* Si2COS (0 1 0) surface (Cc, No. 9), film thickness 6.2 Å: SevenNet-l3i5 (machine-learned potential) surface energy γ -0.05 J m⁻²
* Ta2NbN3 (P-62m), (10-10) surface, 17.7 Å film: PET-OMAD-S (machine-learned potential) surface energy γ 3.14 J m⁻²
* PbSnSTe (R3m), (11-20) surface, 4.4 Å film: DFT (PBE) surface energy γ 0.13 J m⁻²
* CsCl-type AlPd (1 1 0) surface, film thickness 4.3 Å: PET-OMat-S (machine-learned potential) surface energy γ 1.14 J m⁻²
* Ta3CN2 (Amm2), (010) surface, 4.6 Å film: DFT (PBE) (remark: doubtful: it includes the strain energy of another functional's geometry) surface energy γ 3.38 J m⁻²
* GaAlAsSb (P3m1), (11-20) surface, 8.4 Å film: DFT (PBE) surface energy γ 0.41 J m⁻²
* fluorite-type CoSi2 (1 1 0) surface, film thickness 7.5 Å: DFT (PBE) (remark: doubtful: it includes the strain energy of another functional's geometry) surface energy γ 1.73 J m⁻²
* ScGe (1 1 0) surface (Cmcm, No. 63), film thickness 11.1 Å: DFT (PBE) (remark: doubtful: it includes the strain energy of another functional's geometry) surface energy γ 1.61 J m⁻²
* Li3GaAl2O6 (1 0 0) surface (C2/m, No. 12), film thickness 8.7 Å: revPBE (remark: doubtful: it includes the strain energy of another functional's geometry) surface energy γ 1.85 J m⁻²
* Ni2GeSi (1 0 0) surface (P2_1, No. 4), film thickness 9.3 Å: PET-OMat-S (machine-learned potential) surface energy γ 0.55 J m⁻²
* Sb2Te3 (Immm), (010) surface, 9.4 Å film: PBE+D3(BJ) (remark: doubtful: it includes the strain energy of another functional's geometry) surface energy γ 0.48 J m⁻²
* Ta2Mo2AsP3 (0 1 0) surface (Cm, No. 8), film thickness 5.0 Å: DFT (PBEsol) surface energy γ 2.74 J m⁻²
* GeSi2N4 (P21/m), (010) surface, 4.4 Å film: PET-OMat-S (machine-learned potential) surface energy γ 2.51 J m⁻²
* Al5InP6 (Cm), (010) surface, 11.7 Å film: PET-OMAD-S+D3(BJ) (machine-learned potential) surface energy γ 1.28 J m⁻²
* zincblende CdS (1 1 0) surface (F-43m, No. 216), film thickness 10.3 Å: DFT (PBEsol) surface energy γ 0.43 J m⁻²
* B3SbAs2 (0 1 0) surface (Imm2, No. 44), film thickness 10.5 Å: PET-OMat-S (machine-learned potential) surface energy γ 1.49 J m⁻²
* Cs2GeF6 (1 1 0) surface (Fm-3m, No. 225), film thickness 6.5 Å: DFT (PBE) surface energy γ 0.13 J m⁻²
* CoPd3 (1 1 1) surface (Pm-3m, No. 221), film thickness 4.5 Å: AM05 (remark: doubtful: it includes the strain energy of another functional's geometry) surface energy γ 1.78 J m⁻²
* TiTaRu2 (1 1 0) surface (P4/mmm, No. 123), film thickness 8.7 Å: DFT (PBE) (remark: doubtful: it includes the strain energy of another functional's geometry) surface energy γ 2.22 J m⁻²
* AuGa (0 0 1) surface (Pnma, No. 62), film thickness 16.1 Å: MACE-MPA-0 (machine-learned potential) surface energy γ 0.61 J m⁻²
* B20 MnSi (0 0 1) surface, film thickness 9.0 Å: DFT-LDA (remark: doubtful: it includes the strain energy of another functional's geometry) surface energy γ 2.76 J m⁻²
* fcc Cu (3 1 1) surface, film thickness 10.7 Å: DFT-LDA (remark: doubtful: it includes the strain energy of another functional's geometry) surface energy γ 2.10 J m⁻²; vs lab value: Cu (Fm-3m): mean surface energy = 1.72 J/m² (solid at melting point)
* YHg (Pm-3m), (110) surface, 7.8 Å film: r2SCAN meta-GGA surface energy γ 1.01 J m⁻²
* CuInO2 (11-20) surface (R3m, No. 160), film thickness 7.0 Å: DFT (PBE) surface energy γ 0.63 J m⁻²